{"formula": "Br6ClSeTa3", "sg": "P3m1", "xc": "r²SCAN+rVV10", "stacking period per layer in the parent crystal [Å]": 6.48, "shortest interlayer contact distance d_min [Å]": 3.55}